Ga2Si2O7 [No. 12] / r²SCAN shifted to the HSE06 gap / direct-transition absorption onset at α = 1 × 10⁴ cm⁻¹: 5.82 eV / calculated onset–gap separation (E_onset − E_gap): 0.08 eV / direct-transition absorption onset at α = 10 × 10⁴ cm⁻¹: 7.09 eV / coefficient of direct absorption for 589 nm light: 0.00 per μm / theoretical maximum power conversion efficiency of a 0.5 μm thick solar cell from direct absorption: 0.0 %
SnTe2S6 [No. 12] / DFT-HSE06 / calculated smallest direct gap: 1.49 eV / bandgap calculated with spin–orbit coupling (SOC): 1.13 eV / calculated smallest same-k valence-to-conduction gap with SOC: 1.42 eV
Ga2MnZr [No. 123] / DFT-r2SCAN / 4d orbital population per Zr atom (occupied states): 3.4 / barycentre of the filled part of the Zr 4d band referenced to the Fermi energy: -2.18 eV / 3d orbital population per Mn atom (occupied states): 5.5 / barycentre of the filled part of the Mn 3d band referenced to the Fermi energy: -3.05 eV / 4s orbital population per Ga atom (occupied states): 1.1 / barycentre of the filled part of the Ga 4s band referenced to the Fermi energy: -6.79 eV
AgAu [Pmmn] / DFT-r2SCAN / density of states at the Fermi level: 0.27 per eV per atom
C13H8BrNOS [No. 4] / r²SCAN+rVV10 / distance between the nearest carbon and hydrogen atoms: 1.08 angstrom / distance between the nearest carbon and nitrogen atoms: 1.31 angstrom / smallest carbon–carbon separation d_min: 1.38 angstrom / distance between the nearest oxygen and sulfur atoms: 1.49 angstrom / distance between the nearest carbon and bromine atoms: 1.90 angstrom
GaZrSc2 [No. 123] / DFT-r2SCAN / imaginary part of the interband dielectric function at 0.5 eV: 43 / imaginary part of the interband dielectric function at 0.75 eV: 36 / imaginary part of the interband dielectric function at 1 eV: 35 / imaginary part of the interband dielectric function at 1.25 eV: 26 / imaginary part of the interband dielectric function at 1.5 eV: 24 / imaginary part of the interband dielectric function at 2 eV: 19
NiZrAs2 [No. 129] / DFT-r2SCAN / color coordinate L*: 81 / colour parameter a*: 1 / CIELAB b* (+ yellow, − blue): 1 / chroma C*: 1
Zn2Ni3Fe [No. 123] / DFT-r2SCAN / imaginary part of the interband dielectric function at 3 eV: 11 / imaginary part of the interband dielectric function at 5 eV: 7.8
Ti3PbO7 [No. 11] / r²SCAN+SOC / r2SCAN+SOC band gap: 2.37 eV
AlAuCuPd [No. 216] / DFT-r2SCAN (remark: metallic, and in good metals electrons carry most of the heat) / B/G: 5.58 / longitudinal wave velocity: 4.24 km s⁻¹ / speed of sound (transverse waves): 1.61 km s⁻¹ / average sound velocity: 1.83 km s⁻¹ / TD: 225 K / theoretical minimum κL: 0.71 W m⁻¹ K⁻¹
CrMnGaN [P-3m1] / DFT-r2SCAN / maximum spin moment within an atomic sphere: 2.92 μ_B
Ti8ON4 [No. 115] / DFT-r2SCAN / G-modulus: 87.9 GPa / Young modulus: 232 GPa / Poisson's ratio: 0.32 / D_calc: 5.05 g/cm3 / K: 212 GPa / A^U: 0.54
Np2MnNa2S6 [No. 12] / DFT-r2SCAN / mean net atomic charge of Na from Bader analysis: 0.87 e / mean net atomic charge of Mn from Bader analysis: 1.29 e / mean net atomic charge of Np from Bader analysis: 2.05 e / mean net atomic charge of S from Bader analysis: -1.19 e
GdTlFr2F6 [No. 225] / DFT-r2SCAN / Nv at room temperature: 4.8e+19 cm^-3 / ΔE to next VB (same spin): 1.27 eV / energy separation between the spin-up and spin-down valence-band maxima: 0.14 eV
C12H9ClN4O3 [No. 9] / DFT-HSE06 / calculated smallest direct gap: 2.87 eV / bandgap calculated with spin–orbit coupling (SOC): 2.87 eV
CrZnBaF7 [No. 14] / r²SCAN+U / electron effective mass at 2° from the a axis: 6.7 mₑ / electron m* (∥ b): 26 mₑ
TaLiO3 [No. 12] / DFT-r2SCAN / effective electron mass along a*: 1.5 mₑ / electron m* (∥ b): 2.5 mₑ / conduction-band effective mass along c: 31 mₑ
HgMnAl4Se8 [P-4] / r²SCAN+rVV10 / energy above the convex hull: 1 meV/atom / atomisation energy per atom: 3.82 eV/atom / D_calc: 4.70 g/cm3 / formation enthalpy with spin-orbit coupling: -0.902 eV/atom
Ir3NiMg2Ge4 [No. 115] / DFT-r2SCAN / PDOS(EF) of nickel 3d orbitals per eV per atom of Ni: 0.38 / PDOS(EF) of iridium 5d orbitals per eV per atom of Ir: 0.48 / PDOS(EF) of germanium 4s orbitals per eV per atom of Ge: 0.048 / PDOS(EF) of germanium 4p orbitals per eV per atom of Ge: 0.37
GaMnPt2 [No. 139] / DFT-r2SCAN / σ_abs/V for a small spherical nanoparticle in water at λ = 400–700 nm: 16 μm²/μm³ / σ_abs/V for a small spherical nanoparticle in water at λ = 700–1350 nm: 5.4 μm²/μm³
CdCuTl2F6 [No. 139] / r²SCAN+U / V/N: 15.5 A^3/atom
BiGaLaSb [No. 20] / r²SCAN+rVV10 (remark: metallic, and in good metals electrons carry most of the heat) / B/G: 1.67 / longitudinal wave velocity: 3.75 km s⁻¹ / speed of sound (transverse waves): 2.16 km s⁻¹ / average sound velocity: 2.40 km s⁻¹ / TD: 234 K / theoretical minimum κL: 0.48 W m⁻¹ K⁻¹
AgFe2S3 [P21/c] / DFT-r2SCAN / ΔE to next VB (same spin): 0.00 eV
BaGeTe2 [No. 15] / r²SCAN+rVV10 / valence-band hole effective mass at an angle of 12° to the reciprocal axis c*: 0.17 mₑ / m* of holes at 12° from the a-axis: 2.0 mₑ / b-axis hole effective mass: 5.7 mₑ